Calculated properties

Q: What does one-shot HSE06 on r2SCAN+rVV10 orbitals and geometries give for a free-standing (111) film of 3 cation layers cut from polar orthorhombic (Pca21) Hf0.5Zr0.5O2 (polar axis c, Hf and Zr in alternate planes, bare) (remark: not checked against measurements)?
A: The energy of the crystal that it was cut from relative to the bulk monoclinic (P21/c) phase is 66.1 meV per cation.

Task: estimate the r2SCAN on r2SCAN+rVV10 geometries result for a freestanding ZrO₂ membrane with (001) faces and 3 cation layers, derived from the polar oIII polymorph (Pca2_1) (Ps along c, 1×2 surface mesh, O²⁻ added to and removed from the positive and negative faces respectively, 1 each per 53 Å² cell) (remark: not checked against measurements).
Answer: energy of the crystal that it was cut from relative to the bulk monoclinic (P21/c) phase 50.0 meV per cation

Q: What does one-shot HSE06 on r2SCAN+rVV10 orbitals and geometries give for a freestanding HfO₂ membrane with (111) faces and 2 cation layers, derived from the polar oIII polymorph (Pca2_1) (polar axis: c, supercell: 1x2, area: 90 Å², O²⁻ moved from − face to + face: 1 per supercell, face signs: as-cut polarization) (remark: not checked against measurements)?
A: The energy of the crystal that it was cut from relative to the bulk monoclinic (P21/c) phase is 71.9 meV per cation.